Hf2W3Mn [R-3m] by DFT (r2SCAN) => DOS near EF (about ±0.2 eV) 0.491 states/eV per atom
Ti3Se3S2Te [P1] by rev-vdW-DF2 => DOS near EF (about ±0.2 eV) 0.333 states/eV per atom
ErTeF [P4/nmm] by DFT (PBEsol) => DOS near EF (about ±0.2 eV) 2.678 states/eV per atom, DOS spin polarization near EF -82.29 %, largest on-site spin moment 2.526 μB
MgLaNi2Sb2 [P-3m1], on the lattice of MgLaNi2As2 by TM => DOS near EF (about ±0.2 eV) 0.445 states/eV per atom
Be5Zr [P6/mmm] by WC => DOS near EF (about ±0.2 eV) 0.284 states/eV per atom
Pt5Sn [C2/m] by DFT (r2SCAN) => DOS near EF (about ±0.2 eV) 0.685 states/eV per atom
AlLa2 [C2/c] by optB88-vdW => DOS near EF (about ±0.2 eV) 1.123 states/eV per atom
Fe6SnSi [P4/mmm] by DFT (PBEsol) => DOS near EF (about ±0.2 eV) 0.787 states/eV per atom, DOS spin polarization near EF -26.78 %, G_VRH 76.27 GPa, isotropic Young's modulus in the Voigt–Reuss–Hill (VRH) scheme 203.3 GPa, elastic constant C11 354.0 GPa, elastic constant C12 91.34 GPa
D022 TaAl3 [I4/mmm], -1.5% biaxial strain in the (100) plane by PBEsol+SOC => DOS near EF (about ±0.2 eV) 0.156 states/eV per atom, Fermi velocity averaged over the Fermi surface 3.110 10⁵ m/s, strain energy Es 6.465 meV atom⁻¹, average in-plane normal stress (+ tensile, − compressive) -4.569 GPa
MgLa2InN [P4/mmm] by hybrid DFT (HSE06) => DOS near EF (about ±0.2 eV) 0.193 states/eV per atom, G_VRH 46.87 GPa, isotropic Young's modulus in the Voigt–Reuss–Hill (VRH) scheme 115.5 GPa, elastic constant C11 146.1 GPa, elastic constant C12 28.84 GPa, elastic constant C13 53.64 GPa
WNi2 [Cmcm] by HISS => DOS near EF (about ±0.2 eV) 0.230 states/eV per atom
WNbSi2 [P4mm] by DFT (PBEsol) => DOS near EF (about ±0.2 eV) 0.420 states/eV per atom, Fermi velocity averaged over the Fermi surface 4.139 10⁵ m/s, G_VRH 125.8 GPa, isotropic Young's modulus in the Voigt–Reuss–Hill (VRH) scheme 316.2 GPa, elastic constant C11 325.1 GPa, elastic constant C12 134.7 GPa
Pd2NiGe4 [R-3m] by DFT (r2SCAN) => DOS near EF (about ±0.2 eV) 0.374 states/eV per atom
Ba2RuZnO6 [Fm-3m], +2% uniaxial strain along [111], other dimensions held by DFT-LDA (remark: not the ground state) => DOS near EF (about ±0.2 eV) 0.593 states/eV per atom, DOS spin polarization near EF 67.50 %, largest on-site spin moment 1.084 μB
ErNbSi [P4/nmm] by hybrid DFT (HSE06) (remark: doubtful: the run may have ended in a false, metastable or unconverged electronic or spin state) => DOS near EF (about ±0.2 eV) 1.130 states/eV per atom, DOS spin polarization near EF -88.56 %, largest on-site spin moment 2.408 μB
AgCuAl2 [I4/mmm] by hybrid DFT (HSE06) => DOS near EF (about ±0.2 eV) 0.310 states/eV per atom, Fermi velocity averaged over the Fermi surface 9.854 10⁵ m/s